DFT results

potassium copper oxide K$_{5}$CuO$_{4}$ in P2$_{1}$/c by r²SCAN+U → atomic volume 18.3 Å3/atom
TbBiV$_{2}$W$_{2}$O$_{12}$ in Pc by r²SCAN+U → atomic volume 12.0 Å3/atom